Relaxed structures from a DFT study of interstitial O near the interface of amorphous Al2O3 on amorphous SiO2

They can include metastable forms and reference structures, such as a clean host or a free molecule. Learned potentials proposed many of the starting structures, and made any amorphous part.

A periodic cell (Al52O149Si35, charge -2), relaxed in HSE06:
236
Lattice="11 0 0 0 11 0 0 0 24.3453" pbc="T T T"
Al 2.422 2.781 0.102
Al 2.338 8.247 0.14
Al 5.195 0.864 0.152
O 2.781 6.17 0.196
Si 7.114 7.322 0.167
O 4.166 8.49 0.319
O 1 1.789 0.423
Si 8.847 5.037 0.381
Al 5.883 4.664 0.5
O 3.925 2.011 0.576
Al 10.438 2.672 0.818
O 2.407 10.034 0.795
Al 0.97 0.042 0.882
O 5.965 6.438 0.936
O 7.551 4.233 0.997
O 9.249 1.491 1.067
Al 9.784 7.602 1.311
O 8.023 8.152 1.278
O 2.504 3.731 1.617
O 9.472 5.869 1.669
O 5.097 10.964 1.692
O 1.808 7.763 1.779
Al 3.999 9.588 1.817
O 5.34 3.92 1.968
Al 2.325 6.064 1.962
Al 3.973 2.942 2.303
O 10.859 3.437 2.333
Al 8.363 1.181 2.477
O 0.637 10.726 2.634
Al 5.453 6.671 2.696
O 5.609 8.438 2.687
O 10.427 8.398 2.678
Al 7.297 8.995 2.821
O 7.407 10.727 2.751
Al 7.035 4.023 2.881
O 1.078 5.39 3.021
Al 1.239 8.994 2.98
O 6.935 2.142 3.085
Al 1.445 3.615 3.094
Al 10.201 4.981 3.068
O 3.768 6.195 3.08
Al 5.779 0.701 3.21
O 3.074 9.522 3.327
O 4.231 1.671 3.5
O 6.531 5.611 3.472
O 8.711 3.996 3.557
O 9.513 1.385 3.803
Al 0.149 0.792 3.966
O 1.378 2.046 3.999
O 3.069 3.746 3.986
O 8.184 8.37 4.169
O 9.953 6.14 4.386
Al 10.007 7.914 4.42
O 0.848 8.396 4.623
Al 3.53 5.295 4.659
O 5.405 10.731 4.685
Al 2.999 2.018 4.842
Al 8.985 2.722 4.904
Al 3.746 10.022 4.894
O 2.678 0.303 5.472
O 10.896 0.054 5.575
O 10.369 3.637 5.568
Al 9.017 5.235 5.612
O 4.882 4.871 5.686
O 2.436 6.076 5.746
O 7.89 3.835 5.877
O 7.756 6.381 5.937
Al 1.842 7.745 5.882
O 3.383 8.624 5.912
Al 7.746 8.185 5.967
O 8.46 1.5 6.212
O 9.647 8.22 6.198
O 7.718 10.033 6.22
Al 6.238 0.113 6.262
Al 6.187 5.839 6.433
O 3.265 2.682 6.471
Al 9.258 10.918 6.466
O 5.859 1.908 6.622
O 5.944 7.624 6.632
Al 1.354 0.093 6.657
Al 4.756 3.51 6.983
Al 7.374 2.691 7.083
Al 10.702 4.026 7.249
O 9.849 5.562 7.196
O 5.237 10.062 7.186
Al 4.461 8.336 7.33
O 1.026 7.242 7.375
O 1.364 4.309 7.601
Al 10.252 7.274 7.642
O 1.231 1.53 7.714
O 6.205 4.481 7.657
Al 2.18 5.884 7.674
O 1.525 9.787 7.724
O 3.797 6.696 7.973
Al 2.38 2.937 8.145
O 9.858 10.938 8.069
O 10.03 2.893 8.483
O 3.889 3.92 8.541
O 8.704 7.936 8.596
Al 10.76 1.26 8.667
O 7.308 2.642 8.861
O 3.961 9.122 8.93
Al 5.495 10.122 8.943
O 7.163 10.885 8.962
Al 2.324 9.658 9.224
Al 6.476 4.275 9.444
O 8.176 4.86 9.528
O 10.574 6.57 9.463
Al 8.05 9.416 9.466
O 4.928 0.718 9.557
Al 4.023 5.989 9.6
O 2.207 5.721 9.67
Al 8.824 6.474 9.671
O 6.402 8.712 9.83
Al 8.932 3.25 9.855
O 1.731 2.879 9.957
O 5.753 5.789 10.033
Al 6.645 1.31 10.071
O 2.403 0.128 10.172
O 10.898 0.892 10.409
O 1.893 8.375 10.495
O 8.447 1.634 10.689
Al 0.679 7.047 10.724
Al 1.887 4.406 10.842
O 8.971 10.021 10.819
O 6.136 3.067 10.928
Al 4.087 0.213 11.038
O 4.163 7.188 11.003
Al 6.081 7.395 11.006
Al 1.592 1.456 11.072
Si 9.49 0.469 11.195
O 9.946 3.921 11.168
O 8.115 7.072 11.175
Si 3.147 8.291 11.631
O 5.913 0.397 11.667
O 3.288 4.103 11.776
O 10.595 7.869 11.816
O 3.865 9.665 11.826
O 1.18 5.716 11.973
O 3.215 1.309 12.124
Si 9.23 7.322 12.405
Si 6.452 3.342 12.527
O 7.706 4.312 12.524
O 0.894 2.121 12.559
Si 9.313 4.342 12.593
O 6.113 7.967 12.658
O 9.727 0.709 12.771
O 9.555 5.862 13.044
O 2.427 7.739 12.983
Si 6.166 0.525 13.261
Si 3.684 4.104 13.319
O 5.298 4.142 13.332
O 6.853 1.998 13.362
Si 1.772 6.326 13.418
Si 10.604 1.894 13.473
O 8.588 8.275 13.518
Si 3.331 1.27 13.748
O 9.829 3.295 13.707
Si 7.024 8.631 13.773
O 6.958 10.265 13.864
O 2.932 5.367 14.009
O 4.77 0.624 14.081
O 3.241 2.815 14.216
O 2.254 0.325 14.488
O 0.652 6.504 14.563
O 10.908 1.374 14.973
O 6.649 7.996 15.215
Si 1.112 0.534 15.604
Si 0.008 6.5 16.041
O 0.593 10.131 16.173
O 9.848 5.401 16.356
O 10.351 7.935 16.407
O 1.747 1.332 16.83
Si 6.786 7.889 16.799
O 1.204 6.213 17.073
Si 10.761 9.257 17.23
O 7.802 6.719 17.279
O 7.121 9.419 17.305
O 5.399 7.283 17.361
O 8.148 1.212 17.528
Si 8.83 5.53 17.627
O 1.609 3.714 17.747
O 8.175 4.027 17.871
O 9.513 10.049 17.86
O 3.161 8.27 17.983
Si 8.014 10.611 17.991
Si 1.802 2.185 18.161
Si 1.809 5.241 18.19
O 3.38 5.634 18.237
Si 4.174 7.053 18.337
Si 8 2.533 18.524
O 0.651 8.864 18.516
O 3.252 1.966 18.847
O 9.634 6.095 18.931
Si 2.154 8.936 19.051
O 6.528 2.272 19.192
O 0.718 1.637 19.254
O 2.569 10.46 19.283
O 7.349 10.768 19.471
O 1.026 5.382 19.607
O 9.047 2.429 19.773
Si 3.313 0.741 19.904
O 4.641 7.124 19.891
O 4.839 0.361 20.1
Si 6.351 0.905 20.078
Si 10.572 5.777 20.23
O 2.293 8.071 20.403
Si 0.792 1.348 20.865
O 9.693 4.662 20.989
Si 3.593 7.407 21.103
O 2.397 1.199 21.191
Si 9.526 3.097 21.187
O 0.024 0.055 21.419
O 10.859 6.823 21.399
O 6.642 1.179 21.602
O 0.011 2.564 21.579
O 3.238 6.078 21.918
O 4.308 8.482 22.045
O 9.897 8.953 22.228
O 8.455 2.794 22.356
Si 10.961 7.808 22.681
Si 10.126 10.479 22.666
O 8.712 0.235 22.802
Si 7.653 1.45 22.82
O 1.487 8.241 22.988
O 2.386 3.907 23.171
Si 3.311 5.213 23.283
O 4.989 10.616 23.334
Si 5.009 9.044 23.353
O 4.841 4.73 23.513
O 6.489 8.365 23.485
O 8.05 6.176 23.822
O 6.71 1.636 24.109
O 10.454 7.289 24.122
O 10.861 10.435 24.081
O 9.957 4.057 24.181

A periodic cell (Al52O149Si35, charge +2), relaxed in HSE06:
236
Lattice="11 0 0 0 11 0 0 0 24.3453" pbc="T T T"
Al 2.377 8.398 0.039
Al 5.361 1.026 0.122
Al 2.493 2.916 0.137
O 2.872 6.349 0.204
Si 7.13 7.45 0.248
O 1.038 1.966 0.373
Si 8.91 5.192 0.399
O 4.177 8.719 0.365
O 4.062 2.159 0.512
Al 6.007 4.844 0.561
O 2.342 10.296 0.567
Al 0.846 0.222 0.72
Al 10.516 2.838 0.827
O 7.658 4.386 1.135
O 9.451 1.567 1.194
O 6.068 6.572 1.175
Al 9.865 7.79 1.217
O 8.098 8.327 1.268
Al 3.805 10.075 1.542
O 9.565 6.064 1.64
O 1.862 7.995 1.705
O 5.137 0.221 1.755
O 2.64 3.706 1.782
Al 2.399 6.324 1.929
O 5.452 4.09 2.041
Al 4.177 2.949 2.162
O 10.942 3.609 2.371
Al 8.481 1.294 2.545
O 0.619 10.871 2.485
O 10.528 8.553 2.597
Al 7.43 9.12 2.823
O 7.468 10.868 2.827
Al 5.433 6.809 2.883
Al 1.267 9.205 2.866
Al 7.128 4.122 2.951
Al 10.33 5.182 2.983
O 5.841 8.476 3.016
O 7.075 2.289 3.145
O 1.255 5.563 3.056
O 3.067 9.928 3.127
Al 1.522 3.707 3.199
O 3.706 6.444 3.172
Al 5.923 0.872 3.276
O 4.399 1.988 3.638
O 8.754 4.397 3.673
Al 0.291 0.865 3.876
O 9.598 1.394 3.931
O 1.594 2.024 3.922
O 6.321 5.598 3.889
O 8.422 8.531 4.133
O 10.116 6.339 4.275
Al 10.214 8.063 4.326
O 2.807 4.053 4.458
O 0.967 8.643 4.554
Al 3.826 10.306 4.641
Al 2.95 5.779 4.713
O 5.514 10.937 4.827
Al 3.103 2.31 4.943
Al 9.429 2.465 5.309
O 10.829 3.492 5.334
Al 9.097 5.251 5.283
O 3.545 8.806 5.489
O 0.154 10.959 5.46
O 2.951 0.543 5.572
Al 6.202 5.939 5.663
Al 7.868 8.194 5.786
O 4.334 5.802 5.887
O 7.931 6.384 5.947
O 8.311 3.63 5.997
O 1.95 6.591 6.027
Al 1.898 8.358 6.012
O 6.077 7.728 6.05
O 9.803 8.41 6.208
O 7.835 10.02 6.292
Al 9.596 10.496 6.393
Al 6.286 10.804 6.416
Al 1.544 0.168 6.553
O 9.332 1.325 6.666
O 3.45 2.916 6.722
O 10.206 5.626 6.667
Al 4.559 8.179 6.753
Al 10.996 4.151 6.912
O 6.091 4.511 6.856
Al 4.362 4.421 7.087
O 6.386 1.556 7.26
Al 7.233 3.273 7.263
O 1.744 9.621 7.358
O 5.338 9.712 7.418
O 1.159 1.531 7.582
O 1.53 4.454 7.599
Al 9.965 7.058 7.625
Al 2.163 6.164 7.833
O 3.294 7.758 7.965
Al 2.222 2.906 8.095
O 9.993 10.604 8.13
Al 10.448 1.394 8.236
O 10.24 3.208 8.262
O 5.549 1.577 8.471
O 3.673 5.17 8.542
O 0.59 7.032 8.46
O 8.767 8.196 8.531
O 5.114 2.881 8.688
O 8.973 5.793 8.81
O 7.643 3.476 8.989
Al 2.62 9.266 9
Al 5.82 9.277 9.075
Al 8.86 9.806 9.171
Al 9.265 4.163 9.344
O 7.132 10.427 9.377
Al 7.94 6.99 9.479
O 6.29 7.655 9.55
O 2.029 2.793 9.849
O 4.296 9.564 9.758
O 2.337 10.843 9.945
Al 6.199 3.671 9.965
O 10.866 1.091 10.065
O 1.78 5.502 10.298
Al 0.734 6.943 10.254
Al 3.666 5.335 10.367
O 1.968 8.229 10.403
O 5.551 5.159 10.495
Al 6.82 0.724 10.614
Al 1.626 1.27 10.719
O 8.424 1.262 10.838
O 9.485 9.894 10.755
O 9.959 4.127 10.921
Si 9.771 0.417 11.124
O 6.017 2.343 11.09
O 7.814 6.629 11.173
O 4.052 6.906 11.18
O 10.311 7.215 11.162
Al 3.783 10.528 11.157
Al 1.479 3.958 11.307
Al 5.909 6.839 11.251
O 3.325 4.101 11.717
O 5.668 10.888 11.687
Si 2.912 7.943 11.774
O 3.081 0.932 12.006
O 0.963 2.335 12.106
O 7.644 3.903 12.125
Si 9.102 6.99 12.184
O 3.478 9.293 12.325
Si 9.246 4.209 12.383
O 10.305 0.543 12.63
Si 6.49 2.906 12.617
O 0.903 4.786 12.743
O 1.933 7.181 12.766
O 6.056 7.647 12.778
O 9.298 5.655 13.062
O 8.614 8.156 13.163
Si 6.021 0.136 13.32
Si 10.847 1.938 13.27
O 9.695 3.04 13.35
O 5.351 3.788 13.321
Si 3.728 3.949 13.32
O 6.878 1.535 13.357
Si 3.216 1.018 13.648
Si 1.637 5.854 13.666
Si 7.104 8.325 13.787
O 6.886 9.944 13.868
O 3.141 2.599 13.979
O 4.649 0.414 14.069
O 3.111 5.225 14.088
O 2.135 0.147 14.436
O 0.217 1.719 14.8
O 0.7 6.331 14.848
O 7.02 7.759 15.276
Si 1.089 0.611 15.595
O 0.231 10.392 16.144
Si 10.977 6.515 16.27
O 10.365 8.004 16.428
O 9.778 5.447 16.469
O 1.872 1.325 16.777
Si 6.841 7.853 16.885
O 5.38 7.269 17.245
O 7.054 9.431 17.313
Si 10.678 9.354 17.259
O 1.118 6.285 17.365
O 8.123 1.195 17.598
O 7.792 6.748 17.576
O 1.695 3.736 17.676
Si 8.814 5.522 17.782
O 8.156 4.023 17.949
O 3.175 8.279 17.905
O 9.416 9.981 18.019
Si 1.876 2.207 18.114
Si 7.94 10.601 18.08
Si 1.85 5.213 18.302
O 3.409 5.66 18.307
Si 4.199 7.085 18.301
O 0.708 9.023 18.438
Si 7.985 2.529 18.587
O 3.298 2.005 18.855
O 9.728 6.043 19.017
Si 2.206 8.991 18.973
O 0.746 1.66 19.162
O 6.507 2.296 19.236
O 2.673 10.497 19.19
O 7.279 10.782 19.558
O 1.092 5.184 19.739
O 9.043 2.44 19.835
O 4.707 7.266 19.846
Si 3.329 0.769 19.902
O 4.828 0.408 20.245
Si 6.324 0.962 20.157
Si 10.654 5.708 20.302
O 2.334 8.137 20.346
Si 0.783 1.37 20.773
O 9.697 4.692 21.109
Si 3.657 7.531 21.055
O 2.359 1.165 21.162
Si 9.59 3.115 21.213
O 10.911 0.121 21.284
O 10.995 6.81 21.398
O 0.104 2.621 21.524
O 6.618 1.358 21.669
O 3.356 6.211 21.924
O 4.306 8.624 22.056
O 9.915 8.953 22.113
O 8.626 2.764 22.458
Si 10.068 10.492 22.526
Si 0.01 7.862 22.599
O 8.616 0.155 22.743
Si 7.718 1.483 22.821
O 1.512 8.356 22.924
O 2.486 4.082 23.261
Si 3.421 5.378 23.295
Si 5.038 9.164 23.348
O 5.072 10.735 23.402
O 6.468 8.418 23.537
O 4.952 4.932 23.6
O 7.995 6.262 23.884
O 10.789 10.515 23.958
O 10.486 7.36 24.05
O 6.899 1.724 24.198
O 10.004 4.201 24.213

A periodic cell (Al52O148Si35), relaxed in r2SCAN:
235
Lattice="11 0 0 0 11 0 0 0 24.3453" pbc="T T T"
Al 5.228 0.858 0.145
Al 2.333 8.2 0.127
Al 2.448 2.776 0.15
O 2.809 6.139 0.238
Si 7.107 7.274 0.161
O 4.16 8.457 0.314
Si 8.87 5.013 0.406
O 1.032 1.777 0.461
Al 5.917 4.604 0.515
O 3.982 2.032 0.616
O 2.401 10.011 0.788
Al 0.969 0.027 0.881
Al 10.473 2.654 0.854
O 6.013 6.372 1.024
O 9.278 1.475 1.091
O 7.577 4.211 1.077
O 8.022 8.137 1.243
Al 9.792 7.605 1.268
O 2.541 3.697 1.711
O 9.481 5.873 1.692
O 5.101 10.957 1.691
O 1.778 7.722 1.77
Al 3.983 9.591 1.774
Al 2.32 6.038 1.995
O 5.365 3.974 2.068
Al 4.028 2.897 2.316
O 10.886 3.403 2.398
Al 8.388 1.143 2.483
O 10.41 8.416 2.644
O 0.653 10.731 2.65
Al 5.39 6.678 2.695
O 5.603 8.417 2.651
Al 7.292 8.969 2.77
O 7.425 10.699 2.769
Al 7.046 3.955 2.902
Al 1.224 8.978 2.94
O 6.951 2.109 3.093
Al 10.233 4.984 3.076
O 1.094 5.367 3.086
Al 5.787 0.652 3.213
Al 1.474 3.587 3.183
O 3.755 6.164 3.162
O 3.039 9.482 3.282
O 4.27 1.658 3.552
O 8.705 4.016 3.552
O 6.398 5.641 3.741
O 9.532 1.371 3.827
Al 0.179 0.781 3.986
O 1.407 2.033 4.123
O 3.094 3.716 4.133
O 8.17 8.288 4.108
O 9.94 6.137 4.403
Al 10.017 7.908 4.374
O 0.839 8.357 4.58
O 5.369 10.535 4.572
Al 3.557 5.253 4.762
Al 3.696 9.958 4.831
Al 3.077 2.01 4.942
Al 9.038 2.747 4.874
O 2.757 0.293 5.529
Al 6.256 5.981 5.526
O 10.943 0.024 5.603
O 10.351 3.715 5.576
Al 9.062 5.236 5.673
O 7.803 3.858 5.824
O 2.453 6.053 5.799
Al 1.804 7.703 5.848
O 4.955 4.823 5.888
Al 7.767 8.203 5.884
O 3.277 8.654 5.932
O 7.821 6.402 6.08
O 5.816 7.65 6.054
O 7.766 10.038 6.123
Al 6.207 10.912 6.098
O 9.663 8.264 6.156
O 5.965 1.632 6.267
O 8.694 1.566 6.28
Al 9.308 10.877 6.432
Al 1.41 0.092 6.671
O 3.371 2.62 6.661
Al 7.319 2.527 6.841
Al 4.779 3.546 7.187
O 9.871 5.572 7.245
Al 4.477 8.278 7.221
O 5.344 9.899 7.164
Al 10.728 4.036 7.262
O 1.017 7.264 7.372
O 1.386 4.317 7.61
Al 10.252 7.322 7.633
O 1.167 1.552 7.7
Al 2.178 5.92 7.715
O 1.362 9.846 7.816
O 3.805 6.745 7.971
O 6.362 3.355 8.12
O 9.671 10.846 8.141
Al 2.355 2.953 8.212
O 10.022 2.908 8.487
Al 10.676 1.2 8.61
O 3.882 4.154 8.623
O 8.713 8.001 8.559
O 7.072 0.078 8.914
O 3.909 9.17 8.86
Al 5.437 10.143 8.906
Al 2.277 9.648 9.24
Al 8.124 9.622 9.285
O 8.198 4.773 9.53
O 10.535 6.564 9.46
O 4.831 0.73 9.582
Al 6.477 4.311 9.615
Al 4.021 5.971 9.57
Al 8.781 6.51 9.619
O 2.15 5.782 9.682
O 6.449 8.823 9.737
O 5.812 5.875 9.898
O 1.751 2.912 9.982
Al 9.235 3.408 9.983
O 2.316 0.122 10.208
Al 6.496 1.237 10.204
O 10.816 1.009 10.377
O 8.377 1.837 10.447
O 1.898 8.368 10.503
Al 0.676 7.045 10.706
O 8.834 10.198 10.788
O 6.149 3.03 10.873
Al 1.867 4.458 10.88
Al 6.113 7.524 10.95
O 4.199 7.193 10.969
Al 3.987 0.206 11.056
Si 9.379 0.639 11.126
Al 1.549 1.478 11.089
O 8.074 7.071 11.137
O 10.187 4.073 11.263
Si 3.163 8.277 11.626
O 5.886 0.406 11.707
O 3.335 4.176 11.733
O 10.559 7.906 11.744
O 3.883 9.656 11.804
O 1.192 5.763 12.01
O 3.183 1.347 12.127
O 7.832 4.219 12.344
Si 9.198 7.399 12.369
Si 6.515 3.345 12.51
O 0.845 2.101 12.579
O 6.114 8.065 12.612
O 9.509 0.968 12.685
Si 9.408 4.439 12.663
O 2.451 7.781 12.997
O 9.478 5.966 13.101
O 5.378 4.22 13.236
Si 6.139 0.545 13.314
Si 3.747 4.179 13.282
O 6.856 2.015 13.359
O 8.583 8.402 13.443
Si 10.547 1.942 13.499
Si 1.806 6.369 13.452
Si 3.304 1.333 13.762
O 9.901 3.408 13.789
Si 7.016 8.677 13.774
O 6.933 10.308 13.928
O 3.014 5.436 13.991
O 4.737 0.668 14.095
O 3.295 2.896 14.176
O 2.217 0.411 14.498
O 0.668 6.501 14.574
O 10.794 1.27 14.935
O 6.682 7.97 15.185
Si 1.048 0.521 15.611
Si 0.001 6.492 16.055
O 0.607 10.085 16.159
O 9.848 5.377 16.333
O 10.319 7.922 16.396
O 1.61 1.361 16.835
Si 6.798 7.881 16.785
O 1.2 6.223 17.087
Si 10.752 9.235 17.232
O 7.803 6.7 17.262
O 5.399 7.296 17.336
O 7.135 9.416 17.277
O 8.148 1.209 17.535
Si 8.832 5.509 17.614
O 1.613 3.72 17.75
O 8.175 4.011 17.87
O 9.521 10.054 17.86
O 3.166 8.285 17.992
Si 8.015 10.605 17.994
Si 1.76 2.189 18.18
Si 1.822 5.246 18.197
O 3.393 5.64 18.225
Si 4.183 7.063 18.33
Si 7.993 2.524 18.54
O 0.636 8.822 18.514
O 3.225 1.917 18.816
O 9.656 6.077 18.904
Si 2.135 8.912 19.063
O 6.518 2.26 19.205
O 0.69 1.663 19.298
O 2.518 10.439 19.341
O 7.34 10.751 19.475
O 1.051 5.376 19.623
O 9.035 2.422 19.8
Si 3.296 0.726 19.914
O 4.651 7.122 19.89
O 4.824 0.344 20.113
Si 6.339 0.889 20.086
Si 10.583 5.772 20.211
O 2.268 8.013 20.399
Si 0.79 1.353 20.905
O 9.711 4.668 20.997
Si 3.59 7.389 21.092
O 2.404 1.224 21.21
Si 9.52 3.106 21.204
O 10.845 6.851 21.358
O 0.054 0.036 21.465
O 6.634 1.169 21.617
O 10.986 2.547 21.642
O 3.269 6.07 21.951
O 4.262 8.504 22.031
O 9.86 8.952 22.263
O 8.43 2.843 22.377
Si 10.94 7.797 22.658
Si 10.119 10.479 22.69
O 8.724 0.273 22.826
Si 7.652 1.478 22.818
O 1.465 8.222 22.992
O 2.392 3.897 23.221
Si 3.33 5.196 23.305
Si 4.998 9.015 23.335
O 5.031 10.588 23.356
O 6.452 8.272 23.462
O 4.859 4.7 23.554
O 8.023 6.102 23.835
O 6.72 1.678 24.13
O 10.432 7.218 24.087
O 10.83 10.405 24.127
O 9.99 4.038 24.227
